Simulation summary

Calculations on an In atom (with a share of the trapped electrons; neighbours O at 2.10, 2.24 and 2.28 Å; nearest metal Ga at 2.63 Å; 2.55 Å from the defect) at interstitial H (charge -1; as a hydroxyl; nearest metals In at 2.6 Å, In at 2.6 Å, In at 2.6 Å, Ga at 2.8 Å and In at 2.9 Å) in amorphous indium gallium oxide with an atomic In:Ga ratio of 2:1 with LAK on r2SCAN geometries (remark: such values missed their lab check, which had only other elements; a learned potential made the glass; it may ionize in a larger cell; metals trap two of the electrons, and in HSE06 such forms are almost never as stable as charge +1) yield a quadrupole coupling C_Q of ¹¹⁵In of -483 MHz and a field-gradient asymmetry η of 0.34.
With LAK on r2SCAN geometries, we obtain for an In atom (bonded to 6 O at 2.11 to 2.44 Å) in amorphous indium zinc oxide with an atomic In:Zn ratio of 5:1 (defect-free, quenched sample 7) (remark: such values missed their lab check, which had only other elements; a learned potential made the glass) a quadrupole coupling C_Q of ¹¹⁵In of -174 MHz.